Computed values

Crystal  Symmetry  Theory  Result
Sn3Ag4Ba2P  P-4m2, no. 115  GAM  atomic volume 28 Å³/atom
Cu5Co  P2/m, no. 10  PBEsol+SOC  magnetic moment per atom 0.2 Bohr magnetons per atom